{"compound": "Al₂SeS", "space_group": "R3m", "system": "-1.2% biaxial strain in the (0001) plane", "method": "PBE+D4", "hole effective mass (harmonic mean over directions) [mₑ]": 0.490, "E_strain [meV atom⁻¹]": 2.654, "⟨σ∥⟩ (tension positive) [GPa]": -1.608}
{"compound": "CaMgGe", "space_group": "F4̄3m", "method": "GGA-PBEsol", "remark": "doubtful", "hole effective mass (harmonic mean over directions) [mₑ]": 1.062}
{"compound": "BaSrTi₂O₆", "space_group": "P4mm", "method": "r²SCAN", "hole effective mass (harmonic mean over directions) [mₑ]": 1.196}
{"compound": "LaYLu₂O₆", "space_group": "P3̄m1", "method": "DFT-LDA", "remark": "doubtful", "hole effective mass (harmonic mean over directions) [mₑ]": 1.242}
{"compound": "AlGa₃N₄", "space_group": "P3m1", "system": "-0.75% uniaxial strain along [11-20]", "method": "r²SCAN", "hole effective mass (harmonic mean over directions) [mₑ]": 0.565, "E_strain [meV atom⁻¹]": 0.591, "stress along the uniaxial loading direction (positive for tension) [GPa]": -2.340}
{"compound": "Ag₂BrI", "space_group": "C2/m", "system": "+2.4% shear strain between [010] and [100]", "method": "GGA-PBE", "remark": "doubtful", "hole effective mass (harmonic mean over directions) [mₑ]": 0.529}
{"compound": "KLaPdO₃", "space_group": "C2/m", "system": "+1.6% biaxial strain in the (010) plane", "method": "GGA-PBE", "remark": "doubtful", "hole effective mass (harmonic mean over directions) [mₑ]": 3.256}
{"compound": "B1 KI", "system": "at 3 GPa", "method": "DFT-LDA", "hole effective mass (harmonic mean over directions) [mₑ]": 0.704}